Computed values

With ωB97M-V/SMD//B3LYP-D4 with no outer waters, we obtain for aqueous [Zn(C6H4O2)2]²⁻ (distorted tetrahedral, singlet, ligand bound by 4 phenolic O; ligand, in any protonation state: catecholate) a Wiberg bond order from Zn to the ligand's phenolic O of 0.17.